Calculated properties

Within rev-vdW-DF2//r2SCAN+rVV10, the reaction Cl* + H* → HCl(g) (recombinative desorption) with one atom from each of two neighbouring top atoms that aren't dimerised (GeH-Cl and GeH-H) on hydrogen-passivated (2×1) reconstruction of the germanium (001) surface, outside the reaction site (A = 2.56 nm² per surface cell) (remark: r2SCAN+rVV10 missed its lab check on barriers; a lower path may exist) is found to have a forward reaction barrier, Ea,fwd of 1.69 eV and an activation energy of the reverse reaction starting from the adsorbed products of 1.33 eV.